DFT results

Crystal & Space group & Case & Method & Remark & Formation energy [eV] \\
\hline
TaW₃S₄Se₄ & Imm2 & neutral native Ta interstitial (Taᵢ), 24-atom cell, from the pure elements & DFT (LDA) & doubtful: it includes the strain energy of another functional's geometry & 0.70 \\
Ag₁₂InAl₃ & P4/mmm & neutral Ag vacancy defect (VAg) (site 1 of 5), 32-atom cell, from the pure elements & DFT-PBEsol & - & 0.62 \\
Sc3Au2CuZn3 & P31m & neutral H interstitial, 27-atom cell, from the pure elements & BEEF-vdW & doubtful: it includes the strain energy of another functional's geometry & 0.23 \\
CaZnGa₃ & I-4m2 & neutral Ga vacancy defect (VGa) (5-fold site), 25-atom cell, from the pure elements & BEEF-vdW & doubtful: it includes the strain energy of another functional's geometry & 0.56 \\